Within DFT-PBEsol, a neutral O vacancy (site 1 of 3) in Ba3LaTi4O12 (space group P4/mmm) (40-atom cell, from the pure elements) is found to have an E_form of 5.7 eV.

The neutral point defect In_Pt in In3Pt2RhMg3 (space group P31m) (relative to the pure elements, supercell of 54 atoms) was studied in DFT-r2SCAN (remark: doubtful: it includes the strain energy of another functional's geometry), where its E_form equals 1.4 eV.

The neutral point defect V_Ga in Ga3Rh2RuSc3 (space group P-62m) (relative to the pure elements, supercell of 27 atoms) was studied in PET-OMat-S (machine-learned potential), where its E_form equals 2.2 eV.

Within DFT-r2SCAN, the neutral point defect V_O in stishovite (silicon dioxide) (24-atom simulation cell, O-rich chemical potentials) (remark: doubtful) is found to have an E_form of 7.0 eV.

The neutral point defect V_Hf (3-fold site) in Hf4SiC2 (space group P21/m) (relative to the pure elements, supercell of 28 atoms) was studied in r²SCAN+SOC (remark: doubtful: it includes the strain energy of another functional's geometry), where its E_form equals 4.9 eV.

The neutral point defect V_Cl in ordered LiCl0.5Br0.5 (space group P-4m2) (relative to the pure elements, supercell of 32 atoms) was studied in DFT-PBEsol, where its E_form equals 4.6 eV.

The neutral point defect Mo_Al in AlNi6Mo (space group P4/mmm) (relative to the pure elements, supercell of 32 atoms) was studied in DFT-PBEsol, where its E_form equals 2.7 eV.

Within HSE06+D3(BJ), the neutral point defect Te_S (site 2 of 5) in Mo3ZrS5Te3 (space group P3m1) (relative to the pure elements, supercell of 36 atoms) (remark: doubtful: it includes the strain energy of another functional's geometry) is found to have an E_form of 0.4 eV.